Calculated properties

Task: estimate the r²SCAN result for an N vacancy with added H and F near the interface of Si3N4 on the polar faces of GaN (Si₃N₄/GaN interface #1 (Ga-polar, (0001)), 1.2 Å on the amorphous Si₃N₄ side) (remark: one site in one model; not checked against measurements).
Answer: binding energy (positive if bound) relative to free H and F atoms, charge +3 before and after 9.30 eV, binding energy (positive if bound) relative to free H and F atoms, charge +1 before and after 8.15 eV, binding energy (positive if bound) relative to free H and F atoms, charge 0 before and after 6.44 eV, binding energy (positive if bound) relative to free H and F atoms, charge -1 before and after 6.46 eV, binding energy (positive if bound) relative to a free H atom and a free F atom (Fermi level at the VBM of GaN) 9.30 eV and binding energy (positive if bound) relative to a free H atom and a free F atom (Fermi level at mid-gap of GaN) 8.15 eV